Computed values

Formula	Space group	Case	Method	Adsorption energy of whole H2S in r2SCAN [eV]
NiSn	C2/m	(100) surface	DFT (r2SCAN)	-0.47